We ran HSE06 on the Cᵢ–As_Si center in Si (charge 0, spin 1/2, about Cs symmetry, nucleus: Si with 1 C at 1.86 Å and 3 Si at 2.32 to 2.43 Å, 1.86 Å from the atom with the most spin) (remark: sensitive to the k-mesh) and found that its spin-up minus spin-down electron count in the atom's Voronoi cell is 0.010 electrons, its s contribution to the site's PAW-sphere spin magnetisation is -0.004 electrons, its atomic p spin population ρp (PAW sphere) is -0.011 electrons and its integrated d spin density inside the atomic PAW sphere is 0.012 electrons.